First-principles data

## Pr2O2S in P-3m1, holes
r2SCAN with spin–orbit coupling results
absolute Seebeck coefficient S(T = 900 K) at doping level N = 1e+18 cm⁻³: 744 μV/K
absolute Seebeck coefficient S(T = 900 K) at doping level N = 1e+19 cm⁻³: 546 μV/K
absolute Seebeck coefficient S(T = 900 K) at doping level N = 1e+20 cm⁻³: 350 μV/K
absolute Seebeck coefficient S(T = 900 K) at doping level N = 1e+21 cm⁻³: 169 μV/K

## Ga3In2As3S3 in Pmm2, conduction electrons
HSE06 with spin–orbit coupling results
absolute Seebeck coefficient S(T = 900 K) at doping level N = 1e+18 cm⁻³: -396 μV/K
absolute Seebeck coefficient S(T = 900 K) at doping level N = 1e+19 cm⁻³: -211 μV/K
absolute Seebeck coefficient S(T = 900 K) at doping level N = 1e+20 cm⁻³: -101 μV/K

## AuHoGe in P63mc, conduction electrons
r2SCAN with spin–orbit coupling results
remark: The undoped crystal's own electrons and holes change the coefficient by 10 μV/K or more up to 10²¹ per cm³ at 300 K, up to 10²¹ at 600 K and up to 10²¹ at 900 K, and the second set's often at heavier doping and lower temperature too. Those values hang on the overlap, and on giving electrons and holes the same relaxation time. r2SCAN can close a real gap. In the DFT code and without spin-orbit coupling, HSE06 gives these bands no gap
absolute Seebeck coefficient S(T = 900 K) at doping level N = 1e+18 cm⁻³: -21 μV/K
absolute Seebeck coefficient S(T = 900 K) at doping level N = 1e+19 cm⁻³: -22 μV/K
absolute Seebeck coefficient S(T = 900 K) at doping level N = 1e+20 cm⁻³: -33 μV/K
absolute Seebeck coefficient S(T = 900 K) at doping level N = 1e+21 cm⁻³: -89 μV/K

## TiIn3Y3S8 in R-3m, conduction electrons
r2SCAN with spin–orbit coupling results
remark: The undoped crystal's own electrons and holes change the coefficient by 10 μV/K or more up to 10²⁰ per cm³ at 300 K, up to 10²⁰ at 600 K and up to 10²¹ at 900 K, and the second set's often at heavier doping and lower temperature too. Those values, of which some even have their sign reversed, hang on the gap, and on giving electrons and holes the same relaxation time. r2SCAN usually makes a gap too narrow. HSE06 gives these bands a gap of 0.30 eV
absolute Seebeck coefficient S(T = 900 K) at doping level N = 1e+18 cm⁻³: 71 μV/K
absolute Seebeck coefficient S(T = 900 K) at doping level N = 1e+19 cm⁻³: 65 μV/K
absolute Seebeck coefficient S(T = 900 K) at doping level N = 1e+20 cm⁻³: -9 μV/K
absolute Seebeck coefficient S(T = 900 K) at doping level N = 1e+21 cm⁻³: -123 μV/K

## CdCu2SiSe3S in Cm, holes in the valence band
r2SCAN with spin–orbit coupling results
remark: The undoped crystal's own electrons and holes change the coefficient by 10 μV/K or more up to 10¹⁸ per cm³ at 900 K, and the second set's often at heavier doping and lower temperature too. Those values hang on the gap, and on giving electrons and holes the same relaxation time. r2SCAN usually makes a gap too narrow. HSE06 gives these bands a gap of 1.64 eV
absolute Seebeck coefficient S(T = 900 K) at doping level N = 1e+18 cm⁻³: 478 μV/K
absolute Seebeck coefficient S(T = 900 K) at doping level N = 1e+19 cm⁻³: 578 μV/K
absolute Seebeck coefficient S(T = 900 K) at doping level N = 1e+20 cm⁻³: 386 μV/K
absolute Seebeck coefficient S(T = 900 K) at doping level N = 1e+21 cm⁻³: 202 μV/K

## SnBiBS4 in P21, holes in the valence band
HSE06 with spin–orbit coupling results
absolute Seebeck coefficient S(T = 900 K) at doping level N = 1e+18 cm⁻³: 679 μV/K
absolute Seebeck coefficient S(T = 900 K) at doping level N = 1e+19 cm⁻³: 480 μV/K
absolute Seebeck coefficient S(T = 900 K) at doping level N = 1e+20 cm⁻³: 283 μV/K
absolute Seebeck coefficient S(T = 900 K) at doping level N = 1e+21 cm⁻³: 97 μV/K

## Ba3ZnNb2O9 (barium zinc niobium oxide) in P-3m1, conduction electrons
r2SCAN with spin–orbit coupling results
absolute Seebeck coefficient S(T = 900 K) at doping level N = 1e+18 cm⁻³: -784 μV/K
absolute Seebeck coefficient S(T = 900 K) at doping level N = 1e+19 cm⁻³: -585 μV/K
absolute Seebeck coefficient S(T = 900 K) at doping level N = 1e+20 cm⁻³: -390 μV/K
absolute Seebeck coefficient S(T = 900 K) at doping level N = 1e+21 cm⁻³: -205 μV/K

## NaRbS in P4/nmm, holes in the valence band
HSE06 with spin–orbit coupling results
absolute Seebeck coefficient S(T = 900 K) at doping level N = 1e+18 cm⁻³: 829 μV/K
absolute Seebeck coefficient S(T = 900 K) at doping level N = 1e+19 cm⁻³: 630 μV/K
absolute Seebeck coefficient S(T = 900 K) at doping level N = 1e+20 cm⁻³: 434 μV/K
absolute Seebeck coefficient S(T = 900 K) at doping level N = 1e+21 cm⁻³: 248 μV/K

## MoZnMg2O6 in R3, holes in the valence band
HSE06 with spin–orbit coupling results
absolute Seebeck coefficient S(T = 900 K) at doping level N = 1e+18 cm⁻³: 800 μV/K
absolute Seebeck coefficient S(T = 900 K) at doping level N = 1e+19 cm⁻³: 602 μV/K
absolute Seebeck coefficient S(T = 900 K) at doping level N = 1e+20 cm⁻³: 404 μV/K
absolute Seebeck coefficient S(T = 900 K) at doping level N = 1e+21 cm⁻³: 207 μV/K

## wurtzite-stannite Cu2HgGeS4 in Pmn21, electrons
HSE06 with spin–orbit coupling results
absolute Seebeck coefficient S(T = 900 K) at doping level N = 1e+18 cm⁻³: -408 μV/K
absolute Seebeck coefficient S(T = 900 K) at doping level N = 1e+19 cm⁻³: -219 μV/K
absolute Seebeck coefficient S(T = 900 K) at doping level N = 1e+20 cm⁻³: -83 μV/K

## Sr2InTaO6 in Fm-3m, electrons
HSE06 with spin–orbit coupling results
absolute Seebeck coefficient S(T = 900 K) at doping level N = 1e+18 cm⁻³: -856 μV/K
absolute Seebeck coefficient S(T = 900 K) at doping level N = 1e+19 cm⁻³: -658 μV/K
absolute Seebeck coefficient S(T = 900 K) at doping level N = 1e+20 cm⁻³: -460 μV/K
absolute Seebeck coefficient S(T = 900 K) at doping level N = 1e+21 cm⁻³: -265 μV/K

## GaGeSe in R-3m, electrons
HSE06 with spin–orbit coupling results
absolute Seebeck coefficient S(T = 900 K) at doping level N = 1e+18 cm⁻³: -396 μV/K
absolute Seebeck coefficient S(T = 900 K) at doping level N = 1e+19 cm⁻³: -223 μV/K
absolute Seebeck coefficient S(T = 900 K) at doping level N = 1e+20 cm⁻³: -154 μV/K

## ordered CuGa0.5Al0.5Te2 in I-42m, holes in the valence band
r2SCAN with spin–orbit coupling results
remark: The undoped crystal's own electrons and holes change the coefficient by 10 μV/K or more up to 10¹⁸ per cm³ at 600 K and up to 10¹⁹ at 900 K, and the second set's often at heavier doping and lower temperature too. Those values, of which some even have their sign reversed, hang on the gap, and on giving electrons and holes the same relaxation time. r2SCAN usually makes a gap too narrow. HSE06 gives these bands a gap of 0.88 eV
absolute Seebeck coefficient S(T = 900 K) at doping level N = 1e+18 cm⁻³: -73 μV/K
absolute Seebeck coefficient S(T = 900 K) at doping level N = 1e+19 cm⁻³: 210 μV/K
absolute Seebeck coefficient S(T = 900 K) at doping level N = 1e+20 cm⁻³: 234 μV/K
absolute Seebeck coefficient S(T = 900 K) at doping level N = 1e+21 cm⁻³: 107 μV/K

## BiCa4SbO in I4mm, conduction electrons
HSE06 with spin–orbit coupling results
absolute Seebeck coefficient S(T = 900 K) at doping level N = 1e+18 cm⁻³: -504 μV/K
absolute Seebeck coefficient S(T = 900 K) at doping level N = 1e+19 cm⁻³: -312 μV/K
absolute Seebeck coefficient S(T = 900 K) at doping level N = 1e+20 cm⁻³: -151 μV/K

## C7H7MgNO6 in C2/c, electrons
r2SCAN with spin–orbit coupling results
absolute Seebeck coefficient S(T = 900 K) at doping level N = 1e+18 cm⁻³: -791 μV/K
absolute Seebeck coefficient S(T = 900 K) at doping level N = 1e+19 cm⁻³: -592 μV/K
absolute Seebeck coefficient S(T = 900 K) at doping level N = 1e+20 cm⁻³: -394 μV/K
absolute Seebeck coefficient S(T = 900 K) at doping level N = 1e+21 cm⁻³: -195 μV/K

## MgBiO3 in Pnma, conduction electrons
HSE06 with spin–orbit coupling results
absolute Seebeck coefficient S(T = 900 K) at doping level N = 1e+18 cm⁻³: 10 μV/K
absolute Seebeck coefficient S(T = 900 K) at doping level N = 1e+19 cm⁻³: 9 μV/K
absolute Seebeck coefficient S(T = 900 K) at doping level N = 1e+20 cm⁻³: 7 μV/K
absolute Seebeck coefficient S(T = 900 K) at doping level N = 1e+21 cm⁻³: -15 μV/K

## BiSO3F in P21/m, conduction electrons
r2SCAN with spin–orbit coupling results
absolute Seebeck coefficient S(T = 900 K) at doping level N = 1e+18 cm⁻³: -731 μV/K
absolute Seebeck coefficient S(T = 900 K) at doping level N = 1e+19 cm⁻³: -533 μV/K
absolute Seebeck coefficient S(T = 900 K) at doping level N = 1e+20 cm⁻³: -336 μV/K
absolute Seebeck coefficient S(T = 900 K) at doping level N = 1e+21 cm⁻³: -155 μV/K

## YGaI in P-3m1, holes
r2SCAN with spin–orbit coupling results
remark: The undoped crystal's own electrons and holes change the coefficient by 10 μV/K or more up to 10²¹ per cm³ at 300 K, up to 10²¹ at 600 K and up to 10²¹ at 900 K, and the second set's often at heavier doping and lower temperature too. Those values, of which some even have their sign reversed, hang on the overlap, and on giving electrons and holes the same relaxation time. r2SCAN can close a real gap. HSE06 gives these bands no gap
absolute Seebeck coefficient S(T = 900 K) at doping level N = 1e+18 cm⁻³: -75 μV/K
absolute Seebeck coefficient S(T = 900 K) at doping level N = 1e+19 cm⁻³: -75 μV/K
absolute Seebeck coefficient S(T = 900 K) at doping level N = 1e+20 cm⁻³: -74 μV/K
absolute Seebeck coefficient S(T = 900 K) at doping level N = 1e+21 cm⁻³: -23 μV/K

## CsSr2Nb3O10 in P4/mmm, electrons
HSE06 with spin–orbit coupling results
absolute Seebeck coefficient S(T = 900 K) at doping level N = 1e+18 cm⁻³: -526 μV/K
absolute Seebeck coefficient S(T = 900 K) at doping level N = 1e+19 cm⁻³: -328 μV/K
absolute Seebeck coefficient S(T = 900 K) at doping level N = 1e+20 cm⁻³: -133 μV/K

## ZnCa2F6 in P21/c, conduction electrons
HSE06 with spin–orbit coupling results
absolute Seebeck coefficient S(T = 900 K) at doping level N = 1e+18 cm⁻³: -564 μV/K
absolute Seebeck coefficient S(T = 900 K) at doping level N = 1e+19 cm⁻³: -367 μV/K
absolute Seebeck coefficient S(T = 900 K) at doping level N = 1e+20 cm⁻³: -180 μV/K

## AuSiP in R3m, conduction electrons
r2SCAN with spin–orbit coupling results
remark: The undoped crystal's own electrons and holes change the coefficient by 10 μV/K or more up to 10¹⁸ per cm³ at 900 K, and the second set's often at heavier doping and lower temperature too. Those values hang on the gap, and on giving electrons and holes the same relaxation time. r2SCAN usually makes a gap too narrow. HSE06 gives these bands a gap of 1.34 eV
absolute Seebeck coefficient S(T = 900 K) at doping level N = 1e+18 cm⁻³: -492 μV/K
absolute Seebeck coefficient S(T = 900 K) at doping level N = 1e+19 cm⁻³: -362 μV/K
absolute Seebeck coefficient S(T = 900 K) at doping level N = 1e+20 cm⁻³: -184 μV/K

## MoCaN3 in C2/m, holes in the valence band
r2SCAN with spin–orbit coupling results
remark: The undoped crystal's own electrons and holes change the coefficient by 10 μV/K or more up to 10¹⁹ per cm³ at 900 K, and the second set's often at heavier doping and lower temperature too. Those values hang on the gap, and on giving electrons and holes the same relaxation time. r2SCAN usually makes a gap too narrow. HSE06 gives these bands a gap of 1.73 eV
absolute Seebeck coefficient S(T = 900 K) at doping level N = 1e+18 cm⁻³: 282 μV/K
absolute Seebeck coefficient S(T = 900 K) at doping level N = 1e+19 cm⁻³: 598 μV/K
absolute Seebeck coefficient S(T = 900 K) at doping level N = 1e+20 cm⁻³: 429 μV/K
absolute Seebeck coefficient S(T = 900 K) at doping level N = 1e+21 cm⁻³: 227 μV/K

## SnCdAg2S4 in Pm, holes in the valence band
r2SCAN with spin–orbit coupling results
remark: The undoped crystal's own electrons and holes change the coefficient by 10 μV/K or more up to 10²⁰ per cm³ at 300 K, up to 10²⁰ at 600 K and up to 10²⁰ at 900 K, and the second set's often at heavier doping and lower temperature too. Those values, of which some even have their sign reversed, hang on the gap, and on giving electrons and holes the same relaxation time. r2SCAN can close a real gap. HSE06 gives these bands a gap of 0.41 eV
absolute Seebeck coefficient S(T = 900 K) at doping level N = 1e+18 cm⁻³: -49 μV/K
absolute Seebeck coefficient S(T = 900 K) at doping level N = 1e+19 cm⁻³: -40 μV/K
absolute Seebeck coefficient S(T = 900 K) at doping level N = 1e+20 cm⁻³: 58 μV/K
absolute Seebeck coefficient S(T = 900 K) at doping level N = 1e+21 cm⁻³: 131 μV/K

## Ga5PdLa3O14 in P321, conduction electrons
r2SCAN with spin–orbit coupling results
remark: The electrons are so heavy that they may hop rather than move in bands, which the calculation assumes
absolute Seebeck coefficient S(T = 900 K) at doping level N = 1e+18 cm⁻³: -809 μV/K
absolute Seebeck coefficient S(T = 900 K) at doping level N = 1e+19 cm⁻³: -610 μV/K
absolute Seebeck coefficient S(T = 900 K) at doping level N = 1e+20 cm⁻³: -412 μV/K
absolute Seebeck coefficient S(T = 900 K) at doping level N = 1e+21 cm⁻³: -210 μV/K